{"compound": "CrIn₂₈Mg₃N₃₂", "space_group": "P3m1, #156", "method": "r²SCAN", "heat of formation [eV atom⁻¹]": -0.17}
{"compound": "AlN₂Tc", "space_group": "P-4m2, #115", "method": "r²SCAN", "total magnetic moment per atom [μB per atom]": 0.00}
{"compound": "La12Cu11Sb16", "space_group": "P-4", "method": "r²SCAN", "total magnetic moment per atom [μB per atom]": 0.00}
{"compound": "HfO₄Sn", "space_group": "Cmmm, #65", "method": "HSE", "atomic volume [A^3/atom]": 12.3}